DFT results

| formula | symmetry | system | theory | remark | result | experiment |
|---|---|---|---|---|---|---|
| Al₄GaIn₅Sb₁₀ | #6 | - | GGA-PBEsol | doubtful: the gap is so narrow that the bands may be inverted | hole mass (harmonic mean over directions) 0.051 m_e | - |
| SnGeSi₂O₈ | #71 | - | r2SCAN+D3(BJ) | - | hole mass (harmonic mean over directions) 1.341 m_e | - |
| MoMgPbSrO₆ | #82 | - | r2SCAN+rVV10 | - | hole mass (harmonic mean over directions) 1.285 m_e; highest zone-centre vibration of the computed cell 815.3 cm⁻¹ | - |
| Al₆As₂PSb₃ | #8 | - | PW91 | - | hole mass (harmonic mean over directions) 0.204 m_e | - |
| ordered ZrS₀.₅Se₁.₅ | #8 | atomically thin sheet, 3L | r2SCAN+D3(BJ) | - | hole mass (harmonic mean over directions) 0.219 m_e | - |
| δ-GaSe | - | atomically thin sheet, 2L | GLLB-SC | - | hole mass (harmonic mean over directions) 2.663 m_e | - |
| Nb₂Al₂Sr₃BaO₁₂ | #107 | - | rSCAN | doubtful | hole mass (harmonic mean over directions) 1.426 m_e | - |
| NbZrHfAlO₈ | #82 | - | GGA-PBE | doubtful | hole mass (harmonic mean over directions) 2.146 m_e | - |
| Ca2ZrTiO6 | Fm-3m | - | GGA-PBEsol | doubtful | hole mass (harmonic mean over directions) 1.209 m_e | - |
| ordered Sn₀.₅Si₀.₅O₂ | #7 | - | LAK | doubtful | hole mass (harmonic mean over directions) 5.123 m_e | - |
| Cs2Zn2B2AsP3O16 | P1 | - | LDA | doubtful | hole mass (harmonic mean over directions) 5.657 m_e | - |
| SrHfSi3O9 | P-6c2 | - | LDA | - | hole mass (harmonic mean over directions) 2.658 m_e | - |
| Cd₆TeSSe₄ | #8 | - | r²SCAN | - | hole mass (harmonic mean over directions) 0.312 m_e; energy of mixing from Cd3SSe2 and Cd3TeSe2 in the Cmc21 structure 2.942 meV/atom | - |
| SnGe₂SeTe₂ | #156 | - | r²SCAN | doubtful | hole mass (harmonic mean over directions) 0.118 m_e | - |
| InScSiGeO₇ | #1 | - | GGA-PBE | doubtful | hole mass (harmonic mean over directions) 2.113 m_e | - |
| ScHO₂ | #36 | atomically thin sheet, 1L | GLLB-SC | - | hole mass (harmonic mean over directions) 0.820 m_e | - |
| WSeTe | #58 | - | LDA | doubtful | hole mass (harmonic mean over directions) 1.155 m_e | - |
| AlScO₃ | #161 | - | LDA | - | hole mass (harmonic mean over directions) 1.077 m_e; shear modulus (Hill average) 108.0 GPa; Young's modulus (Hill average) 274.8 GPa; elastic constant C11 402.1 GPa; elastic constant C12 189.7 GPa | AlScO3 (perovskite, Pnma): shear modulus = 140 GPa (isotropic aggregate) |
| ordered In₀.₅Ga₀.₅S | #160 | - | LDA | - | hole mass (harmonic mean over directions) 0.297 m_e | - |
| SnSSe | #156 | atomically thin sheet, 5L | r2SCAN+D3(BJ) | - | hole mass (harmonic mean over directions) 0.471 m_e | - |
| SnPtS4 | C2/m | sheet, 1 layer | GLLB-SC | - | hole mass (harmonic mean over directions) 0.526 m_e | - |
| In3GaSe4 | Pm | - | PBE+D3(BJ) | - | hole mass (harmonic mean over directions) 0.115 m_e | - |
| WZnCaSrO₆ | #7 | - | vdW-DF-C09 | - | hole mass (harmonic mean over directions) 0.925 m_e; energy of mixing from Sr2ZnWO6 and Ca2ZnWO6 in the P21/c structure 11.03 meV/atom | - |
| ordered Mg₀.₂₅Zn₀.₇₅O | #6 | - | GGA-PBE | - | hole mass (harmonic mean over directions) 0.653 m_e | - |